methyl-terminated amorphous SiO2 with residual OH (2.8 Si-CH3 and 1.4 OH per nm²), a model of SiOCH, reaction O-H* + PH2(tBu) → O-PH(tBu)* + H2 (PH2(tBu) = (tert-butyl)phosphine), cell footprint 1.45 nm², gas pressure set to 10 Pa by transition-state theory on ωB97M-V//r2SCAN+rVV10 (remark: r2SCAN+rVV10 missed its lab check on sticking probabilities; one patch of a glass that a learned potential made; the slab may have a lower form; with estimated vibrations) => log10 of the net turnover frequency in s⁻¹ at 150 °C, neglecting competing reactions -29.8, log10 of the net turnover frequency in s⁻¹ at 250 °C, neglecting competing reactions -24.4, log10 of the net turnover frequency in s⁻¹ at 350 °C, neglecting competing reactions -20.7, log10 of the net turnover frequency in s⁻¹ at 450 °C, neglecting competing reactions -18.0